First-principles data

We ran transition-state theory on r²SCAN+rVV10 on bis(ethylcyclopentadienyl)ruthenium adsorbed on hydroxylated monoclinic HfO2(-111), with 2.3 terminal OH and 2.3 bridging OH per nm² (1.31 nm² cell) (remark: not checked against measurements) and found that its Arrhenius activation energy Ea,des for desorption of the intact molecule, T = 250 °C is 1.04 eV, its log10 of the frequency factor for molecular desorption in s⁻¹ at 250 °C is 17.8, its log10[k_des,mol (s⁻¹)] at 150 °C is 5.4, its log10[k_des,mol (s⁻¹)] at 250 °C is 7.8, its log10[k_des,mol (s⁻¹)] at 350 °C is 9.4 and its log10[k_des,mol (s⁻¹)] at 450 °C is 10.5.
We ran transition-state theory on r²SCAN+rVV10 on tetrakis(dimethylamido)hafnium adsorbed on a full inhibitor layer of pinacolborane (bound by HBpin → BC6H12O2* + ½ H2; 2.7 per nm²), less one molecule per cell, on clean W(110) (1.48 nm² periodic slab model) (remark: not checked against measurements; with estimated vibrations) and found that its Arrhenius activation energy Ea,des for desorption of the intact molecule, T = 250 °C is 1.06 eV, its log10 of the frequency factor for molecular desorption in s⁻¹ at 250 °C is 19.1, its log10[k_des,mol (s⁻¹)] at 150 °C is 6.5, its log10[k_des,mol (s⁻¹)] at 250 °C is 8.9 and its log10[k_des,mol (s⁻¹)] at 350 °C is 10.5.
When dicarbonyl(cyclopentadienyl)cobalt adsorbed on a full inhibitor layer of acetic acid (bound by AcOH + OH* → C2H3O2* + H2O; 0.7 per nm²) on methylated amorphous SiO2 with 2.8 Si-CH3/nm² and 1.4 OH/nm² (model of SiOCH) (1.45 nm² periodic slab model) is calculated with transition-state theory on ωB97M-V//r²SCAN+rVV10 (remark: not checked against measurements; one patch of a glass that a learned potential made; the slab may have a lower form; with estimated vibrations), the Arrhenius activation energy Ea,des for desorption of the intact molecule, T = 250 °C is 0.71 eV, the log10[k_des,mol (s⁻¹)] at 150 °C is 8.7, the log10[k_des,mol (s⁻¹)] at 250 °C is 10.4 and the log10[k_des,mol (s⁻¹)] at 350 °C is 11.5.
When RuO4 adsorbed on a full inhibitor layer of 1-hexyne (bound by BuCCH → C6H9* + ½ H2; 5.6 per nm²) on bare (100) face of TiN (1.78 nm² periodic slab model) is calculated with transition-state theory on r²SCAN+rVV10 (remark: not checked against measurements; it binds more strongly between the inhibitors; its electronic state is in doubt; the adsorbed precursor is ionized, so this holds only at about one per cell; with estimated vibrations), the Arrhenius activation energy Ea,des for desorption of the intact molecule, T = 250 °C is 0.70 eV, the log10 of the frequency factor for molecular desorption in s⁻¹ at 250 °C is 15.4, the log10[k_des,mol (s⁻¹)] at 150 °C is 7.0, the log10[k_des,mol (s⁻¹)] at 250 °C is 8.6 and the log10[k_des,mol (s⁻¹)] at 350 °C is 9.7.